With r2SCAN+rVV10, we obtain for a triclinic intermetallic Nb2Sn5(001) slab in P-1 a work function φ of 4.50 eV.
With r²SCAN, we obtain for an orthorhombic titanium diphosphide(011) slab in Pnma a work function φ of 4.93 eV.
With r²SCAN, we obtain for the (101) surface of tetragonal LaNi2Si2 (lanthanum nickel silicide) in I4/mmm (treated as non-magnetic) a work function φ of 4.56 eV.
Calculations on a monoclinic intermetallic RhPt2Zn(001) slab in P2/m with r²SCAN yield a work function φ of 4.93 eV.
With r2SCAN+rVV10, we obtain for the (101) surface of tetragonal Ba2Sb (barium antimonide) in I4/mmm a work function φ of 2.37 eV.
With GGA-PBE, we obtain for an orthorhombic intermetallic YMgNi(010) slab in Cmcm (treated as non-magnetic) a work function φ of 3.47 eV.
With r²SCAN, we obtain for a cubic intermetallic ZrAu2Hg(211) slab in Fm-3m a work function φ of 4.31 eV.
With r²SCAN, we obtain for a cubic intermetallic ZrCuAu2(331) slab in Fm-3m a work function φ of 4.36 eV.
Calculations on a tetragonal intermetallic CsPtPb4(001) slab in P4/nbm with GGA-PBE yield a work function φ of 1.43 eV.
Calculations on a MgCu2-type SrAl2(111) slab in Fd-3m with GGA-PBE yield a work function φ of 2.34 eV.
With GGA-PBE, we obtain for the (131) surface of CrB-type VB in Cmcm a work function φ of 3.81 eV.
Calculations on the (11-20) surface of NaPd3H2 in P-3m1 with r2SCAN+rVV10 yield a work function φ of 4.18 eV.
With r²SCAN, we obtain for the (001) surface of orthorhombic CaLaRh2Ge2 (calcium lanthanum rhodium germanide) in Pmma a work function φ of 2.27 eV.
With r2SCAN+rVV10, we obtain for the (001) surface of ThIrGe3 in Cmmm a work function φ of 3.11 eV.
With r²SCAN, we obtain for a rhombohedral KAc4AsTe4(0001) slab in R-3m a work function φ of 0.88 eV.
With r2SCAN+rVV10, we obtain for the (001) surface of Rh2TlP2 in I4/mmm a work function φ of 3.44 eV.
With GGA-PBE, we obtain for a hexagonal intermetallic LiRh(0001) slab in P-6m2 a work function φ of 2.40 eV.
Calculations on the (211) surface of LuRh in Pm-3m with r2SCAN+rVV10 yield a work function φ of 3.37 eV.
Calculations on the (101) surface of CaPtCd in Pnma with r²SCAN yield a work function φ of 3.05 eV.
With GGA-PBE, we obtain for the (001) surface of ReIr in Pmma a work function φ of 5.08 eV.
Calculations on a trigonal lanthanum dihydride(0001) slab in P-3m1 with r2SCAN+rVV10 yield a work function φ of 2.45 eV.
Calculations on the (103) surface of tetragonal NaNi2Si2 (sodium nickel silicide) in I4/mmm (treated as non-magnetic) with r²SCAN yield a work function φ of 4.03 eV.
Calculations on a tetragonal lead monobromide(107) slab in I4/mmm with r2SCAN+rVV10 yield a work function φ of 4.03 eV.
Calculations on a trigonal intermetallic Ni2Ga3(11-20) slab in P-3m1 (treated as non-magnetic) with r²SCAN yield a work function φ of 4.81 eV.